Computed values

Formula	Symmetry	Case	Method	Mean distance to the nearest neighbour [Å]	Distance between the film's outermost nuclei [Å]	Shortest distance between two atoms [Å]
MnFe2Ni3	P2/m	(001) surface, 12.2 Å film	GGA-PBEsol	2.434	10.25	2.419
PdHfSi	Pnma	(010) face, 3.9 Å slab	GGA-PBE	2.574	2.621	2.508
ordered Mg0.25Zn0.75S0.75Se0.25	Cm	(010) face, 3.9 Å slab	GGA-PBEsol	2.277	2.775	2.236
SnTaS2	P63/mmc	(11-20) face, 6.6 Å slab	GGA-PBEsol	2.483	5.059	2.351
TaScO4	I41md	(110) face, 7.1 Å slab	GGA-PBEsol	1.919	6.752	1.843
CuAuLi4Sb2	R3m	(11-20) face, 11.3 Å slab	GGA-PBEsol	2.625	9.767	2.461
ordered In0.5Ga0.5As0.5Sb0.5	P3m1	(11-20) face, 8.6 Å slab	GGA-PBEsol	2.558	7.590	2.452
GaIn2P3	P3m1	(11-20) face, 6.1 Å slab	GGA-PBEsol	2.432	4.654	2.315
Ga3As2Sb	Imm2	(100) surface, 8.3 Å film	GGA-PBEsol	2.483	6.973	2.442
IrRu	Pmmn	(001) face, 9.5 Å slab	GGA-PBE	2.631	8.424	2.609
InCuNi	P3m1	(11-20) face, 4.3 Å slab	GGA-PBE	2.585	2.899	2.525
ScBN2	C2/m	(001) face, 4.9 Å slab	GGA-PBE	1.663	2.875	1.435